First-principles data

At the r2SCAN+SOC level, a neutral Al antisite on the Ti site (6-fold site) in Ti<sub>3</sub>Ta<sub>2</sub>Al<sub>2</sub>C<sub>3</sub> [No. 166] (40-atom cell, from the pure elements) shows a formation energy of 2.88 eV.
According to PBEsol+DMFT, F substituting for O (site 4 of 4) in K<sub>6</sub>CuSi<sub>2</sub>O<sub>8</sub> [No. 2] (1 in 16) has a largest lasting moment of a d shell in the paramagnet of 0.825 μB and a largest instantaneous moment of a d shell of 0.930 μB.